First-principles data

When a 2D form of PbZnSeTe (space group P3m1) (2 layers) is calculated with r2SCAN+D3(BJ), the CBM effective mass is 0.12 m0.

When a (010) slab of Nb8Fe (space group Fmmm) (9.7 Å film) is calculated with HISS, the mean density of states in a window of roughly ±0.2 eV centred on E_F is 0.733 states/eV per atom.